Calculated properties

When a nickel interstitial defect in 4H-carborundum (in its lowest form at each charge) is calculated with DD-r2SCAN (remark: not checked against measurements), the lowest principal value of the elastic dipole (positive if it expands the crystal) (charge +2, Fermi level at the valence band top) is 2.5 eV, the middle principal value of the elastic dipole (positive if it expands the crystal) (charge +2, Fermi level at the valence band top) is 15.4 eV and the highest principal value of the elastic dipole (positive if it expands the crystal) (charge +2, Fermi level at the valence band top) is 15.4 eV.

When a vacancy of Hf next to interstitial H in HfO2 (Pca21) (in its lowest form at each charge) is calculated with r²SCAN (remark: not checked against measurements), the lowest principal value of the elastic dipole (positive if it expands the crystal) (charge -1, Fermi level at the valence band top) is -2.1 eV, the middle principal value of the elastic dipole (positive if it expands the crystal) (charge -1, Fermi level at the valence band top) is 7.4 eV and the highest principal value of the elastic dipole (positive if it expands the crystal) (charge -1, Fermi level at the valence band top) is 14.6 eV.